Calculated properties

formula & symmetry & system & method & remark & result \\
\hline
interstitial Cu in a-SiCN:H with 21 at.% H & - & Fermi level at the middle of the band gap & HSE06 on r2SCAN geometries & not checked against measurements; the glass is a bond-switching model; charge or spin leaves the guest in some cells; the guest binds to a flaw of the glass in some cells & thermodynamically stable charge state 0.00 e \\
Si & Fd-3m & interstitial Ni at the Frank partial of interstitial type, Burgers vector 1/3⟨111⟩, line along ⟨110⟩, fault plane (111), core structure: 5/7 ring, with every atom fourfold, one defect per 15.4 Å of line & HSE06 on r2SCAN geometries & not checked against measurements & equilibrium charge state q at the dislocation core for EF = E_VBM + Eg/2 0.00 e; ground-state charge of the defect in bulk material away from the dislocation, EF at the middle of the band gap 0.00 e \\
iridium interstitial in amorphous Al₂O₃ & - & Fermi level at the middle of the band gap & DD-PBE0 on r2SCAN geometries & not checked against measurements; a learned potential made the glass & thermodynamically stable charge state 1 e \\
zinc interstitial in amorphous Al₂SiO₅ & - & Fermi level at the middle of the band gap & r2SCAN meta-GGA & not checked against measurements; a learned potential made the glass & thermodynamically stable charge state 2 e \\
an extra La atom in amorphous Si3N4 & - & Fermi level at mid-gap & HSE06 on r2SCAN geometries & not checked against measurements; a learned potential made the glass; the guest binds to a flaw of the glass in some cells & thermodynamically stable charge state 1 e \\
single Al impurity in carbon-doped silicon oxide (SiCOH) with 25% CH₂ bridging & - & Fermi level at the middle of the band gap & DD-PBE0 on r2SCAN geometries & not checked against measurements; the glass is a bond-switching model & thermodynamically stable charge state 1 e \\
one extra Al atom in 7% F fluorosilicate glass (SiOF) & - & Fermi level at the middle of the band gap & r2SCAN meta-GGA & not checked against measurements; the glass is a bond-switching model & thermodynamically stable charge state 1 e \\
one extra Na atom in porous carbon-doped silicon oxide (SiCOH) with two methyl groups for each three Si & - & Fermi level at the middle of the band gap & DD-PBE0 on r2SCAN geometries & not checked against measurements; the glass is a bond-switching model & thermodynamically stable charge state 1 e \\
zinc interstitial in amorphous Si₃N₄ & - & Fermi level at the middle of the band gap & HSE06 on r2SCAN geometries & not checked against measurements; a learned potential made the glass; no lower charge was tried; the guest binds to a flaw of the glass in some cells & thermodynamically stable charge state 0.00 e \\
extra Ru atom in amorphous SiO₂ with one OH group per six Si & - & Fermi level at the middle of the band gap & PBEsol on r2SCAN geometries & not checked against measurements; the glass is a bond-switching model; this method may prefer other sites & thermodynamically stable charge state 0.00 e \\
Ge & Fd-3m & Ge-site C impurity at the 30-degree Shockley partial dislocation, Burgers vector 1/6⟨112⟩, line along ⟨110⟩, glide plane (111), core structure: glide set, with its core atoms paired along the line, one defect per 16.1 Å of line & HSE06 on r2SCAN geometries & not checked against measurements; an electronic state is unsure & equilibrium charge state q at the dislocation core for EF = E_VBM + Eg/2 0.00 e; ground-state charge of the defect in bulk material away from the dislocation, EF at the middle of the band gap 0.00 e \\
interstitial Na in a-SiOₓ with stoichiometry parameter x = 1.5 & - & Fermi level at the middle of the band gap & HSE06 on r2SCAN geometries & not checked against measurements; the glass is a bond-switching model & thermodynamically stable charge state 1 e \\
potassium interstitial in amorphous Na₂Si₂O₅ & - & Fermi level at the middle of the band gap & HSE06 on r2SCAN geometries & not checked against measurements; a learned potential made the glass & thermodynamically stable charge state 1 e \\
GaAs & F-43m & substitutional C on the As site at the Ga-core undissociated 60° dislocation, Burgers vector 1/2⟨110⟩, line along ⟨110⟩, glide plane (111), core structure: glide set, with a 5/7 ring and a single period, one defect per 16.0 Å of line & HSE06 on r2SCAN geometries & not checked against measurements & equilibrium charge state q at the dislocation core for EF = E_VBM + Eg/2 -1 e; ground-state charge of the defect in bulk material away from the dislocation, EF at the middle of the band gap -1 e \\
interstitial Ru in a-Si:H with 10 at.% H & - & Fermi level at the middle of the band gap & DD-PBE0 on r2SCAN geometries & not checked against measurements; a learned potential made the glass & thermodynamically stable charge state 0.00 e \\
one additional Ca atom in an sp²-bonded amorphous BN network & - & Fermi level at the middle of the band gap & r2SCAN meta-GGA & not checked against measurements; the glass is a bond-switching model; no lower charge was tried; the guest binds to a flaw of the glass in some cells & thermodynamically stable charge state 0.00 e \\
interstitial Mo in a-SiN:H with 20 at.% H & - & Fermi level at the middle of the band gap & r2SCAN meta-GGA & not checked against measurements; the glass is a bond-switching model; no lower charge was tried & thermodynamically stable charge state 0.00 e \\
yttrium interstitial in amorphous Si₃N₄ & - & Fermi level at the middle of the band gap & DD-PBE0 on r2SCAN geometries & not checked against measurements; a learned potential made the glass; the guest binds to a flaw of the glass in some cells & thermodynamically stable charge state 1 e \\
indium interstitial in amorphous Si₂N₂O & - & Fermi level at the middle of the band gap & r2SCAN meta-GGA & not checked against measurements; a learned potential made the glass & thermodynamically stable charge state 1 e \\
normal-density amorphous SiO₂ prepared by bond switching with a single Ca interstitial & - & Fermi level at the middle of the band gap & DD-PBE0 on r2SCAN geometries & not checked against measurements; the glass is a bond-switching model & thermodynamically stable charge state 2 e \\
sodium interstitial in amorphous Al₃O₃N & - & Fermi level at the middle of the band gap & r2SCAN meta-GGA & not checked against measurements; a learned potential made the glass & thermodynamically stable charge state 1 e \\
potassium interstitial in amorphous La₂O₃ & - & Fermi level at the middle of the band gap & HSE06 on r2SCAN geometries & not checked against measurements; a learned potential made the glass & thermodynamically stable charge state 1 e \\
interstitial Ga in a-Si:H with 10 at.% H & - & Fermi level at the middle of the band gap & r2SCAN meta-GGA & not checked against measurements; a learned potential made the glass; the cell was lower at charge 0, which isn't counted & thermodynamically stable charge state 1 e \\
SiC & P6₃mc & P_Si at the Si core of the basal-plane 30° Shockley partial dislocation, 4H polytype, Burgers vector 1/3⟨1-100⟩, line along ⟨11-20⟩, glide plane (0001), core structure: glide set, with its core atoms paired along the line, one defect per 12.3 Å of line & HSE06 on r2SCAN geometries & not checked against measurements & equilibrium charge state q at the dislocation core for EF = E_VBM + Eg/2 1 e; ground-state charge of the defect in bulk material away from the dislocation, EF at the middle of the band gap 1 e \\
an extra Mg atom in amorphous SiO2 & - & Fermi level at mid-gap & PBEsol on r2SCAN geometries & not checked against measurements; a learned potential made the glass & thermodynamically stable charge state 2 e \\
lithium interstitial in amorphous Nb₂O₅ & - & Fermi level at the middle of the band gap & DD-PBE0 on r2SCAN geometries & not checked against measurements; a learned potential made the glass & thermodynamically stable charge state 1 e \\
interstitial Ba impurity in carbon-doped silicon oxide (SiCOH) with 2 CH3 per 3 Si & - & Fermi level at the middle of the band gap & r2SCAN meta-GGA & not checked against measurements; the glass is a bond-switching model & thermodynamically stable charge state 2 e \\
ruthenium interstitial in amorphous GeSe₂ & - & Fermi level at the middle of the band gap & r2SCAN meta-GGA & not checked against measurements; a learned potential made the glass; the guest binds to a flaw of the glass in some cells & thermodynamically stable charge state 0.00 e \\
indium interstitial in amorphous InGaZnO₄ & - & Fermi level at the middle of the band gap & PBEsol on r2SCAN geometries & not checked against measurements; a learned potential made the glass & thermodynamically stable charge state 3 e \\
antimony interstitial in amorphous Si₃N₄ & - & Fermi level at the middle of the band gap & r2SCAN+rVV10 on r2SCAN geometries & not checked against measurements; a learned potential made the glass; the guest binds to a flaw of the glass in some cells & thermodynamically stable charge state 0.00 e \\
an extra Na atom in amorphous GeO2 & - & Fermi level at mid-gap & r2SCAN meta-GGA & not checked against measurements; a learned potential made the glass & thermodynamically stable charge state 1 e \\
additional magnesium atom in an amorphous Si-rich SiN:H matrix with 13 atomic percent hydrogen & - & Fermi level at the middle of the band gap & r2SCAN meta-GGA & not checked against measurements; the glass is a bond-switching model; no lower charge was tried & thermodynamically stable charge state 0.00 e \\